First-principles data

CaLaIr [I4mm]
functional: DFT-HSE06
remark: doubtful: it includes the strain energy of another functional's geometry
formation energy from the elements: -0.42 eV/atom

PbReF6 [R-3]
functional: DFT-HSE06
highest spin magnetic moment among all atomic sites: 1.815 μ_B

rock-salt niobium carbide [Fm-3m]
functional: MEAM (force field)
remark: without LO-TO splitting
highest-frequency Γ mode without LO–TO splitting: 530 1/cm
measured: zone-centre TO phonon = 17 THz (zone-centre optical mode, TO and LO not distinguished)

BaSrBiI [R3m]
functional: HISS
lowest zone-centre optic mode frequency (negative when imaginary): 45.81 1/cm